First-principles data

Sb on In's site beside a vacancy of Se in free-standing monolayer InSe | rev-vdW-DF2 (remark: such values missed their lab check) | transition level ε(2+/+) measured from the VBM: -0.11 eV | transition level ε(2+/+) measured down from the CBM: 1.57 eV | ε(+2/+1) vs. vacuum: -6.27 eV | transition level ε(+/0) measured from the VBM: 0.44 eV | transition level ε(+/0) measured down from the CBM: 1.03 eV | ε(+1/0) vs. vacuum: -5.72 eV
alpha-quartz SiO<sub>2</sub>, pair made of an O self-interstitial and a H interstitial, charge 0, spin 1/2, about C1 symmetry, nucleus: O with 2 Si at 1.60 to 1.61 Å, 2.32 Å from the atom with the most spin | DD-PBE0 on HSE06 geometries | ¹⁷O hyperfine coupling (A<sub>xx</sub> + A<sub>yy</sub> + A<sub>zz</sub>)/3: -32.7 MHz | ¹⁷O dipolar hyperfine coupling T (A∥ = a<sub>iso</sub> + 2T): -9.83 MHz | ¹⁷O C<sub>Q</sub>: -5.81 MHz | spin density integrated over the atom's Voronoi cell: 0.051 electrons
dissociation of adsorbed Ru(CH<sub>2</sub>CHCHCH<sub>2</sub>) into adsorbed Ru(CH<sub>2</sub>CHCCH<sub>2</sub>) and H on Ru(10-15) | harmonic transition-state theory on r2SCAN+rVV10//rev-vdW-DF2 (remark: the same calculation in rev-vdW-DF2 missed its lab check on barriers) | lg(k<sub>fwd</sub>/s⁻¹) at 200 °C: 4.1 | lg(k<sub>fwd</sub>/s⁻¹) at 300 °C: 5.6 | lg(k<sub>fwd</sub>/s⁻¹) at 400 °C: 6.7 | log10 of the reverse rate coefficient in s⁻¹ per surface site at 300 °C, for unit coverages of the reacting species: 5.4
amorphous InGaZnO<sub>4</sub>, O atom (bonded to 3 In; 2.87 Å from the defect) at interstitial H (charge -1; as H on metal; nearest metals Zn at 1.6 Å, In at 2.0 Å, Zn at 2.5 Å, Zn at 2.5 Å and Ga at 3.0 Å) | LAK on r2SCAN geometries (remark: such values missed their lab check; a learned potential made the glass; usually not the lowest form at this charge) | C_Q (e²qQ/h) of ¹⁷O: 3.10 MHz
diamond cubic Si, pair made of N on a lattice site and As on a lattice site, charge 0, atom: Si with 1 N at 1.83 Å and 3 Si at 2.35 to 2.43 Å, 1.8 Å from the defect | r2SCAN ΔSCF (remark: such values missed their lab check; one k-point can split like atoms by about 0.3 eV; the frozen core may make Si's shifts 10 to 20% too large) | Si 2p core-level binding energy shift from the defect-free crystal: 0.93 eV | initial-state term of ΔE<sub>B</sub>(Si 2p) (defective minus perfect crystal): 0.84 eV | screening contribution to the Si 2p binding-energy shift with respect to the pristine crystal: 0.09 eV
gas-phase dissociative electron attachment e⁻ + Nb(NMe2) → Nb⁻ + NMe2 | CCSD(T)//ωB97X-D3(BJ) (remark: not checked against measurements; an atom's spin-orbit lowering may be too small) | thermodynamic threshold (T = 0 K): 2.72 eV
bare Rh(111), C atom (bonded to F, and to 3 Rh of the surface) of intact adsorbed CF, coverage 1.01 per nm² | r2SCAN ΔSCF on r2SCAN+rVV10 geometries (remark: not checked against measurements) | C 1s BE shift from C with 4 bonded H neighbors in CH<sub>4</sub> vapor (WF of the adsorbate-free surface added): -0.31 eV | C 1s BE shift due to initial-state effects, relative to C with bonds to 4 H in CH<sub>4</sub> vapor, with the adsorbate-free surface's WF added: 4.66 eV | screening contribution to the C 1s binding energy shift with respect to C bound to 4 H in gaseous CH<sub>4</sub>, with the work function of the adsorbate-free surface added: -4.97 eV
slab model of the orthorhombic Pca21 HfO<sub>2</sub> (100) surface (free-standing, 6 cation layers), polar axis: c, adsorbed H<sub>2</sub>O: 1 per face, cell area: 25 Å² | r2SCAN+rVV10 (remark: not checked against measurements; sensitive to the arrangement of H) | absolute vacuum-level difference between the two surfaces: 0.00 eV | ionization energy shift with respect to the bare film (referenced to the bulk band edge, average of both faces): -0.81 eV
one added water molecule (whole or as two hydroxyls) in amorphous In-Ga oxide (In:Ga = 1:2), charge 0, as two hydroxyls, with O bonded to Ga at 1.97 Å, In at 2.20 Å, In at 2.64 Å, and O bonded to Ga at 1.90 Å, Ga at 1.97 Å | r²SCAN (remark: a learned potential made the glass) | ω<sub>max</sub> of the defect (harmonic, host fixed): 3480 cm⁻¹ | average Bader charge of those O atoms: -1.29 e
Y/Ta co-doped tetragonal Hf<sub>0.5</sub>Zr<sub>0.5</sub>O<sub>2</sub> (P42/nmc) with 12.5% Y and 12.5% Ta on the cation sites, cell and ions relaxed to zero stress, single Hf<sub>12</sub>Zr<sub>12</sub>Y<sub>4</sub>Ta<sub>4</sub>O<sub>64</sub> SQS cell | r²SCAN (remark: not checked against measurements) | shortest cell edge in the pseudocubic setting: 5.106 Å | intermediate pseudocubic lattice parameter: 5.117 Å | maximum pseudocubic lattice parameter: 5.211 Å
Ir(111), with a quarter layer of O in fcc hollows (2×2), N atom (bonded to N and C) of intact adsorbed benzotriazole, coverage 0.98 per nm² | PBEsol ΔSCF on r2SCAN+rVV10 geometries (remark: not checked against measurements) | core-level N 1s binding-energy shift (relative to N bonded to N and C in gaseous benzotriazole, after adding the adsorbate-free surface's work function): -0.69 eV